Calculated properties

1. ZrHf2Sc8 in P-1, No. 2, Nb_Sc (next to 2 Hf, 9 Sc and 1 Zr), 1 in 24: HSE06 ΔE_sub 0.28 eV
2. ReCl2Br2 in Immm, No. 71, S_Cl, 1 in 12: PBEsol0 computed largest gap near E_F 1.626 eV, computed HOMO-LUMO gap 1.626 eV, total magnetic moment per cell 1 Bohr magnetons, maximum spin magnetic moment on a single atom 1.351 Bohr magnetons
3. CrScMgS4 in Imma, No. 74, Ti_Sc, 1 in 4: TM total magnetic moment per cell 13 Bohr magnetons, maximum spin magnetic moment on a single atom 2.935 Bohr magnetons
4. In6RhPt7Sc2 in Pm, No. 6: PBEsol average volume per atom 17.2 Å³/atom